DFT results

* gaseous HfCl3(SMe), name: trichloro(methanethiolato)hafnium: ωB97M-V//ωB97X-D3(BJ) (remark: not checked against measurements) IE_v 9.78 eV, adiabatic ionization potential 9.23 eV, EA_vert 0.55 eV, AEA 1.05 eV, vertical detachment energy of the anion 1.92 eV
* alpha-Al2O3 (R-3c, #167), pair made of Ga on the Al site and C on the Al site, charge +1, atom: Ga with 6 O at 1.81 to 2.35 Å, part of the defect: HSE06 ΔSCF on r2SCAN geometries (remark: such values missed their lab check, which had only other elements) Ga 2p core-level binding energy shift relative to substitutional Ga on the Al site in charge state 0 0.38 eV
* amorphous In-Ga-Zn-O (In:Ga:Zn = 2:1:1), nearest metal to an H on metal at an O vacancy holding one H (charge +1): HSE06 on r2SCAN geometries (remark: such values missed their lab check, which had only other elements; a learned potential made the glass; some sites include a lasting rearrangement of the glass) mean magnitude of the ¹¹⁵In quadrupolar coupling constant C_Q over 7 sites where that atom is In 261 MHz, smallest ¹¹⁵In NMR quadrupolar coupling magnitude C_Q among 7 sites where the atom in question is indium 144 MHz, maximum magnitude of the ¹¹⁵In quadrupolar coupling constant C_Q over 7 In sites 425 MHz, 1σ spread in the magnitude of C_Q(¹¹⁵In) across 7 In sites 112 MHz
* gas-phase dissociation SnCl3(OPh)⁺ → SnCl2(OPh) + Cl⁺: ωB97M-V//ωB97X-D3(BJ) (remark: not checked against measurements) energy of dissociation at 0 K 8.16 eV
* non-crystalline InGaZnO4 with 6.9 surface OH groups per square nanometer, reaction [C6H6N]* + HfCl4 → Cl* + [C6H6N]HfCl3 at a full inhibitor layer of aniline (bound by aniline + OH* → C6H6N* + H2O; 4.3 per nm²), less one molecule per cell,, 1.16 nm² cell, gas at 10 Pa: transition-state theory on rev-vdW-DF2//r2SCAN+rVV10 (remark: not checked against measurements; one patch of a glass that a learned potential made; the separated products may be too high; the slab has a lower form; with estimated vibrations) activation energy from the local Arrhenius slope for gaseous product desorption at 250 °C 0.78 eV, base-10 logarithm of the product desorption rate constant in s⁻¹ at 250 °C 13.0
* wurtzite AlN with 4.17% Mg and 4.17% Ti on the cation sublattice, stress-free, one quasi-random Al44Mg2Ti2N48 cell, single domain: r2SCAN+rVV10 (remark: not checked against measurements) e33 piezoelectric coefficient 1.61 C m⁻², e31 piezoelectric coefficient -0.59 C m⁻², e15 piezoelectric coefficient -0.29 C m⁻², e31,f -1.10 C m⁻²
* F-atom loss on electron ionization of gaseous BFI2 (products: BI2⁺ + F + 2 e⁻): PBE0-D3(BJ)//ωB97X-D3(BJ) (remark: not checked against measurements) thermochemical threshold at 0 K 13.61 eV
* the reaction AlCpCl* → Al(Cp)* + Cl* on Al-terminated Al3Ti(110): optB88-vdW//rev-vdW-DF2 (remark: this method puts whole depositions too far uphill) reaction energy relative to isolated adsorbed species, without coadsorbate interactions 0.29 eV